DFT results

Task: estimate the r2SCAN result for trigonal Ra3SrSi2O8 (P-3m1, no. 164).
Answer: mass of H₂O taken up from ice in the first step relative to the material's initial mass 7.6 %